At the transition-state theory on r²SCAN+rVV10 level, the reaction O-H* + HfCp2Me2 → O-Hf(C5H5)Me2* + CpH (HfCp2Me2 = bis(cyclopentadienyl)dimethylhafnium) on methylated a-SiO2 representing SiOCH, with surface densities of 2.8 nm⁻² for Si-CH3 and 1.4 nm⁻² for OH (1.45 nm² cell, gas at 10 Pa) (remark: this method missed its lab check on sticking probabilities; one patch of a glass that a learned potential made; the slab may have a lower form; with estimated vibrations) shows a common logarithm of the net per-site reaction rate in s⁻¹ at 150 °C, competition from other reactions ignored of -8.2, a common logarithm of the net per-site reaction rate in s⁻¹ at 250 °C, competition from other reactions ignored of -7.2, a common logarithm of the net per-site reaction rate in s⁻¹ at 350 °C, competition from other reactions ignored of -6.5 and a common logarithm of the net per-site reaction rate in s⁻¹ at 450 °C, competition from other reactions ignored of -6.0. At the transition-state theory on rev-vdW-DF2//r²SCAN+rVV10 level, the reaction O-[C4H12NSi]* + Mo(NtBu)2(NMe2)2 → O-Mo(NtBu)2(NMe2)* + [C4H12NSi]NMe2 (Mo(NtBu)2(NMe2)2 = bis(tert-butylimido)bis(dimethylamido)molybdenum) at a full inhibitor layer of bis(dimethylamino)dimethylsilane (bound by SiMe2(NMe2)2 + H* → SiC4H12N* + C2H7N; 1.8 per nm²), less one molecule per cell, on a-Al2O3 (7.2 OH/nm²) (1.11 nm² cell, gas at 10 Pa) (remark: not checked against measurements; an unconfirmed saddle; crowded by its periodic images; one patch of a glass that a learned potential made; other bonds change too; the slab has a lower form; with estimated vibrations) shows a common logarithm of the net per-site reaction rate in s⁻¹ at 150 °C, competition from other reactions ignored of -16.3, a common logarithm of the net per-site reaction rate in s⁻¹ at 250 °C, competition from other reactions ignored of -14.7 and a common logarithm of the net per-site reaction rate in s⁻¹ at 350 °C, competition from other reactions ignored of -13.5. At the transition-state theory on rev-vdW-DF2//r²SCAN+rVV10 level, the reaction N-H* + MoCl5 → N-MoCl4* + HCl at a full inhibitor layer of benzoic acid (bound by PhCOOH + NH2* → C7H5O2* + NH3; 4.3 per nm²) on amorphous Si3N4, surface groups: 4.3 NH2/nm² + 4.3 NH/nm² (1.16 nm² cell, gas at 10 Pa) (remark: not checked against measurements; a higher saddle may lie on the way; an unconfirmed saddle; its edge-sharing tetrahedra may be unusually reactive; one patch of a glass that a learned potential made; the by-product is still bonded; the slab has a lower form; with estimated vibrations) shows a common logarithm of the net per-site reaction rate in s⁻¹ at 250 °C, competition from other reactions ignored of -22.3, a common logarithm of the net per-site reaction rate in s⁻¹ at 400 °C, competition from other reactions ignored of -17.8 and a common logarithm of the net per-site reaction rate in s⁻¹ at 550 °C, competition from other reactions ignored of -14.9.